formula & system & method & remark & log10 of the reverse rate constant in s⁻¹ at 300 °C, per site at unit coverages \\
\hline
loss of one H atom from adsorbed CH₃CH₂OH to the Ru(0001) surface, leaving CH₃CHOH* and H*, at a CO precoverage of 9.8 per nm² & 1.02 nm² surface supercell & harmonic transition-state theory on optB88-vdW//rev-vdW-DF2 & the same calculation in rev-vdW-DF2 missed its lab check on clean surfaces' barriers; includes a transfer of charge that depends on the cell, and is probably overstated; the barrier may be too high, as the path starts above the reactants' lowest state & 1.1 \\
elementary step SiH₂Cl₂* → SiH₂Cl* + Cl* on the Si termination of Mo₃Si(110) at 5.9 nm⁻² I precoverage & 1.35 nm² surface supercell & harmonic transition-state theory on r2SCAN+rVV10//rev-vdW-DF2 & the same calculation in rev-vdW-DF2 missed its lab check on clean surfaces' barriers; the saddle has no imaginary mode on a rigid slab; the layer rearranges into a higher form than its reference, and a lower one may exist; DFT didn't follow the whole path & 7.6 \\
surface step MoCl₄* + SiCl₃* → MoCl₃* + SiCl₄* on the silicon-terminated (110) face of Mo₅Si₃ & - & harmonic transition-state theory on rev-vdW-DF2 & this method missed its lab check on barriers; close to its periodic image, so may depend on the cell's size; the barrier may be far too high, as the path may not begin at the reactant's lowest pose; the path's real top is probably higher; only an estimate, as no saddle converged & -2.2 \\
reaction Al(C2H5)(EtCp)* → Al(EtCp)* + C2H5* on Al-terminated Ni2Al3(10-11) & - & harmonic transition-state theory on rev-vdW-DF2 & this method missed its lab check on barriers; the barrier may be too low, as DFT didn't follow the whole path; the barrier may be far too high, as the path may not begin at the reactant's lowest pose & 5.8 \\